Computed values

gaseous IrCp(CO), name: carbonyl(cyclopentadienyl)iridium
functional: binary-encounter-Bethe (BEB) theory on G0W0 levels//ωB97X-D3(BJ)
remark: not checked against measurements; a ground state's spin is unsure
8 eV total electron ionisation (EI) cross-section: 0.166 Å²
10 eV total electron ionisation (EI) cross-section: 1.15 Å²
12 eV total electron ionisation (EI) cross-section: 2.66 Å²
15 eV total electron ionisation (EI) cross-section: 5.04 Å²
20 eV total electron ionisation (EI) cross-section: 9.60 Å²
30 eV total electron ionisation (EI) cross-section: 16.1 Å²

P diffusion into the Al/Sc-terminated Al3Sc(111) surface, 1.1 P atoms/nm², from the lowest-energy site within 2.15 Å below the surface to the lowest-energy site at a depth of 2.15–4.3 Å
functional: RPBE on rescaled rev-vdW-DF2 geometries
remark: not checked against measurements; a host atom moved far off its site; metastable, as a structure with a displaced host atom lies over 1 eV lower; the saddle leads to a state with a displaced host atom; not the effective barrier, as the route passes a lower minimum that would trap the atom
ETS − EIS without zero-point energy: 1.06 eV

N diffusion along the coincidence interface of Cu(111) with N-terminated WC-type TaN(0001), near-coincidence 4:3 cell, rotated through 30°, TaN layer under -0.6% and -0.6% in-plane strain
functional: r²SCAN
remark: this method missed its lab check; an idealized interface
diffusion activation energy along [-101], including any defect formation: 1.13 eV
diffusion activation energy along [1-21], including any defect formation: 1.13 eV
activation energy in the easiest direction minus the bulk value: 0.05 eV
Ea,gb(min) − Ea,bulk + ΔE_seg: -0.01 eV

fluorinated β-Ga2O3(010), with 11.6 F per nm², ligand transfer F* + Al(CH3)3 → CH3* + AlF(CH3)2, which hands CH3 to a top Ga atom (originally bonded to 3 F and 2 O), 1.37 nm² cell
functional: r²SCAN+rVV10
remark: this method missed its lab check on barriers; a bond has opened before the start, over an unknown barrier; the saddle may be that of another motion; the surface is metastable, as it has a lower form
transition state energy with respect to the separated reactants: -2.18 eV
activation energy of the reverse reaction, measured from the adsorbed products: 0.75 eV

O_i point defect near the interface of a-HfO2 on a-InGa3Zn2O8, 0.7 Å from interface 1 in a-HfO2, bonded to 2 O for q = +2 and to 2 Hf + 2 Zn for q = -2
functional: HSE06
remark: one site in one model
integrated spin density in charge state 0: 0.00 μ_B
d(O–O), shortest bond of the O atom, q = 0: 1.458 Å
intrinsic atomic orbital charge, O atom, q = 0: -0.59 e

Ge vacancy near the relaxed Si0.25Ge0.75(001)/SiO2 interface, at a depth of 9.0 Å in the Si0.25Ge0.75 from interface 2, with 3 Ge + 1 Si as nearest neighbors
functional: r²SCAN
remark: one site in one model; one charge is only metastable; a nearby site is lower; a lower state of another sort isn't counted; not converged with the cell's size; the same calculation in HSE06 missed its lab check
(+1/0) charge transition level above the VBM of Si0.25Ge0.75: -0.30 eV

gaseous WO2(CH3C(O)O)Cl
functional: ωB97X-D3(BJ)
electric dipole moment: 5.79 D

Ni2Al3 (space group P-3m1), Re_Ni center, chemical-potential range limited by precipitation of the pure elements or by vacancies forming spontaneously, without other compounds as competing phases
functional: optB86b-vdW on r²SCAN geometries
remark: not checked against measurements
heat of solution of bulk rhenium at the Ni-rich limit: 2.31 eV
heat of solution of bulk rhenium at the Al-rich limit: 0.77 eV

SiH3CH3_ad → CH3_ad + SiH3_ad on Br-precovered NbSi2(10-12) (Si-term., 6.5 Br_ad/nm²), slab cell with a surface area of 1.53 nm²
functional: RPBE//rev-vdW-DF2
remark: not checked against measurements; the surface itself rearranges; an adsorbed state may be short-lived
ΔEr (each adsorbed species calculated separately): 1.02 eV

splitting of surface-bound SiHI2 into adsorbed SiI2 and one hydrogen adatom on the silicon-terminated (110) face of Mo3Si precovered with 5.9 oxygen atoms per square nanometer, slab cell with a surface area of 1.35 nm²
functional: harmonic transition-state theory on r²SCAN+rVV10//rev-vdW-DF2
remark: the same calculation in rev-vdW-DF2 missed its lab check on clean surfaces' barriers; the layer rearranges into a higher form than its reference, and a lower one may exist
log10 of the forward rate coefficient in s⁻¹ at 200 °C: 3.3
log10 of the forward rate coefficient in s⁻¹ at 300 °C: 5.1
log10 of the forward rate coefficient in s⁻¹ at 400 °C: 6.3

HfSiO4 (space group I41/amd), Zr on Si's site, in the growth that favours it most, with chemical potentials relative to the elements of -1.96 eV for Zr and -0.01 eV for Si
functional: r²SCAN with HSE06 band edges
remark: not converged with the cell's size; an unsure finite-size correction; not checked against measurements
defect formation energy at the valence band maximum (q = +4): 1.16 eV
defect formation energy at the valence band maximum (q = +3): 1.11 eV
defect formation energy at the valence band maximum (q = -4): 30.01 eV

In migration along the Ti-terminated Cu(111)/TiN(111) coincidence interface, near-coincidence 4:3 cell, rotated through 30°, TiN layer under -2.4% and -2.4% in-plane strain
functional: PBEsol
remark: the same calculation in r2SCAN missed its lab check; an idealized interface; may depend on the cell's width
energy penalty for In as an interstitial or interstitialcy relative to its most stable state there: 3.53 eV

MgO, Cu_Mg center, charge +1, spin 1, about Oh symmetry, nucleus: Cu with 6 O at 2.03 Å, part of the defect and with the most spin
functional: PBEsol on HSE06 geometries
Voronoi spin population of the atom: 0.887 electrons

RuCpEt(CO)2 adsorbed on bare θ-TaN(0001), ending in Ta, undissociated, 1.12 molecules/nm²
functional: r²SCAN+rVV10
remark: partly dissociated, with a bond stretched by over 18%; the surface is metastable, as it has a lower form; at best metastable, as a reacted form is lower in r2SCAN+rVV10
largest Δd(Ru-C) on adsorption: 2.272 Å
maximum change in C–C bond length upon adsorption: 0.129 Å

bare NiAl(110), ordered monolayer of the thiol C2H6S (R-SH → RS* + ½ H2, R = ethyl), 3.46 molecules per nm², 2 per cell
functional: rev-vdW-DF2
remark: this kind of calculation missed its lab check
molecular layer thickness, taken as the vertical distance from the uncoated surface's top atom to the layer's top atom, H not counted: 3.5 Å

the reaction Mo(CH2CHCH2)Cp(CO)2* → Mo(CH2CHCH2)Cp(CO)* + CO* on Mo(110) precovered with 9.1 CO per nm², 1.75 nm² cell
functional: harmonic transition-state theory on rev-vdW-DF2
remark: this method missed its lab check on clean surfaces' barriers; any barrier to entering the layer is left out; may be too fast, as any rise to the separated fragments isn't counted
decadic logarithm of the reactive sticking coefficient at 300 °C in the absence of blocking by the layer: 0.0

4H-SiC (space group P63mc), defect pair of a substitutional vanadium impurity at the Si site and a substitutional P impurity at the C site, 4H polytype, charge +1, spin 1/2, on the quasi-cubic site of C and the quasi-cubic site of Si, about Cs symmetry, nucleus: C with 3 Si at 1.87 to 1.91 Å and 1 V at 1.89 Å, 1.89 Å from the atom with the most spin
functional: r²SCAN on HSE06 geometries
remark: in a test radical the isotropic part was over 25% off the all-electron value
carbon-13 contact hyperfine coupling: -19.2 MHz
axial component b of the carbon-13 hyperfine tensor (A∥ = a + 2b): -2.24 MHz

amorphous HfO2 with 6.7 OH per nm², then modified (added HF: 1.7 per nm²), recoil ejection of HfF(OH) from the surface, HfF(OH) launched outward along the surface normal with 10.69 eV, all its atoms at one velocity, 4 Hf-O surface bonds, Hf 2.06 Å below the highest atom, 1.19 nm² cell at 0 K, single run, the outgoing fragment being the kicked atoms with any ligands still hanging on, minus any that broke away
functional: r²SCAN molecular dynamics
remark: may be off, as the trajectory didn't conserve energy well; a learned potential made the glass
F_restore on the departing fragment, t = 17.8 fs: 6.12 eV/Å
F_restore on the departing fragment, t = 37.3 fs: 7.20 eV/Å
F_restore on the departing fragment, t = 64.3 fs: 4.78 eV/Å
F_restore on the departing fragment, t = 106.3 fs: 1.38 eV/Å
F_restore on the departing fragment, t = 155.8 fs: 0.50 eV/Å
F_restore on the departing fragment, t = 210.41 fs: -0.23 eV/Å

dissociative attachment process e + WF4Cl2 → Cl⁻ + WF4Cl in the gas phase
functional: CCSD(T)//ωB97X-D3(BJ)
remark: not checked against measurements; some of this molecule's thresholds have a large triples correction
thermochemical reaction threshold ΔE(0 K): -0.66 eV

α-Al2O3 (space group R-3c), Hf on Al's site next to La on Al's site, charge +2, spin 1/2, about C1 symmetry, nucleus: O with 4 Al at 1.83 to 1.97 Å, 2.73 Å from the atom with the most spin
functional: DD-PBE0 on HSE06 geometries
isotropic ¹⁷O hyperfine constant A_iso: -4.58 MHz
uniaxial hyperfine constant b of the oxygen-17 nucleus (A∥ = a + 2b): -4.48 MHz
¹⁷O CQ: 2.20 MHz
Voronoi spin population of the atom: 0.023 electrons

aqueous conversion of [Hg(C3H4N2)2(H2O)2]²⁺ (distorted seesaw, singlet, ligand bound by 2 ring N, protonated at ring N ×2) to [Hg(C3H4N2)2(H2O)]²⁺ (T-shaped, singlet, ligand bound by 2 ring N, protonated at ring N ×2), balanced by liquid water; ligand, in any protonation state: pyrazole
functional: LC-ωPBE-D3(BJ)/SMD//B3LYP-D4 with no outer waters
remark: not checked against measurements
standard Gibbs free energy change at 25 °C: -0.9 kJ mol⁻¹

diffusion of the interstitial N along the coincidence interface of RuAl(110) with Si-terminated 3C-SiC(111), near-coincidence 13:20 cell, rotated through 16.1°, SiC layer under 0.8% and -1.3% in-plane strain
functional: r²SCAN
remark: this method missed its lab check; an idealized interface
ΔEm ([001]): 2.45 eV
ΔEm ([1-10]): 2.45 eV
lowest activation energy for migration along the boundary minus that in the bulk: 0.48 eV
migration barrier in the easiest direction minus the bulk's, plus the segregation energy: -0.91 eV

aqueous-phase reaction of Si(OH)3-OH with F⁻ that breaks the Si–O bond, 4 additional explicit H₂O, etchant at 1 mol L⁻¹, associative reaction path
functional: ωB97M-V/C-PCM//B3LYP-D4
remark: this method missed its lab check; the change with temperature is unreliable
log₁₀(k_TST/s⁻¹) per bond (80 °C, [etchant] = 1 M): 2.0

one Nb atom on free-standing monolayer 1T-TiS2 with one S vacancy in the upper face
functional: rev-vdW-DF2 on r²SCAN+rVV10 geometries
remark: the same calculation in r2SCAN+rVV10 missed its lab check
ETS − E_free atom for penetration through the sheet: -4.69 eV
energy at the through-sheet saddle point with respect to an adatom on the defect-free sheet: 1.65 eV

amorphous In-Ga-Zn oxide (In:Ga:Zn = 3:1:1), O atom (of a hydroxyl; neighbours In at 2.18 Å (which has 6 O), In at 2.23 Å (5 O), In at 2.32 Å (5 O); H at 0.998 Å; 1.0 Å from the defect) at interstitial H (charge +1; as a hydroxyl; nearest metals In at 2.6 Å, Ga at 2.7 Å, In at 2.7 Å, In at 2.9 Å and In at 3.0 Å)
functional: LAK on r²SCAN geometries
remark: such values missed their lab check; a learned potential made the glass
¹⁷O QCC (C_Q): -5.16 MHz
electric-field-gradient (EFG) asymmetry η: 0.56

pre-reactive complex for the silylation reaction RhCl3 + Si2Cl6 → Rh(SiCl3)Cl2 + SiCl4 in the gas phase, multiplicity: singlet
functional: ωB97X-D3(BJ)
Rh–Cl distance (bond broken in the reaction): 2.21 Å
Mayer bond index of the Rh-Cl bond that the reaction cleaves: 0.94
internuclear distance R(Si-Si) of the bond that undergoes scission: 2.33 Å
Mayer BO for the Si-Si bond that undergoes cleavage: 0.90
Rh–Si distance (bond formed in the reaction): 3.57 Å
Mayer bond order of the Rh–Si bond formed in the reaction: 0.00

bare monoclinic ZrO2(-111), O atom (bonded to O, and to 2 Zr of the surface) of intact adsorbed O3, coverage 0.75 per nm²
functional: r²SCAN ΔSCF on r²SCAN+rVV10 geometries
remark: its lab check passed, but had no case like this; less sure, as electrons probably drifted into a level that the hole pulls down
O 1s core ionization energy (relative to the vacuum level of the surface with no adsorbate, calibrated using one experimental peak): 536.95 eV
XPS chemical shift of O 1s from the substrate component: 1.80 eV
final-state term of ΔEB(O 1s) relative to the substrate peak: 0.33 eV

amorphous indium gallium zinc oxide with an atomic ratio of In:Ga:Zn = 1:3:6, O atom (bonded to 2 Ga and 1 Zn; to 2 Ga and 2 Zn without the defect; 2.92 Å from the defect) at an O vacancy with one H 3.7 Å away (charge -1; as H on metal; the missing O was bonded to 1 Ga and 3 Zn; the metals nearest to the vacant site are Ga at 1.3 Å, Ga at 1.7 Å, Zn at 2.3 Å, Zn at 3.3 Å and Zn at 3.4 Å)
functional: r²SCAN
remark: such values missed their lab check; a learned potential made the glass; metals trap two of the electrons, and in HSE06 such forms are almost never as stable as charge +1
¹⁷O QCC (C_Q): 5.03 MHz
electric-field-gradient (EFG) asymmetry η: 0.34

amorphous ternary oxide containing indium and zinc in a mole ratio of 5 to 1, O atom (bonded to 3 In and 1 Zn at 2.11 to 2.19 Å), pristine structure from quench run 3
functional: r²SCAN
remark: such values missed their lab check; a learned potential made the glass
¹⁷O QCC (C_Q): -1.11 MHz
electric-field-gradient (EFG) asymmetry η: 0.69

HI adsorbed on Al-terminated D023-ZrAl3(110)
functional: detailed balance with unit sticking on rev-vdW-DF2
remark: this method missed its lab check on binding energies; some starts fell apart, so it may be short-lived
log10 of the thermal desorption rate constant k_des in s⁻¹ at 200 °C: 10.7
log10 of the thermal desorption rate constant k_des in s⁻¹ at 300 °C: 11.4
log10 of the thermal desorption rate constant k_des in s⁻¹ at 400 °C: 11.8

reaction Ru(acac)2(CO)2* → Ru(acac)2(CO)* + CO* on Al-terminated RuAl(100) precovered with 11.2 H per nm², 1.61 nm² cell, acac: acetylacetonate
functional: rev-vdW-DF2
d(Ru–C) at the transition state for the bond being cleaved: 2.66 Å
magnitude of the imaginary frequency at the transition state in the rigid-slab approximation: 129 1/cm
Bader charge on the adsorbate in the transition state (net): -3.31 e
zero-point vibrational energy correction to the forward reaction barrier: -0.05 eV

Pt(111), with a quarter layer of O in fcc hollows (2×2), O atom (in C9H9O3Ru; bonded to C; O-C 1.17 Å; one of 2 alike) of the adsorbed product of the step Ru(dmbd)(CO)3 → C9H9O3Ru* + H* (Ru(dmbd)(CO)3 dissociates at a C-H bond of one of the diene's methyls; dmbd = 2,3-dimethylbutadiene), coverage 0.94 per nm²
functional: r²SCAN+rVV10
remark: the program warned about the relaxation's electronic state; the product may have lower forms
z coordinate relative to the highest non-hydrogen atom of the slab without adsorbate: 1.7 Å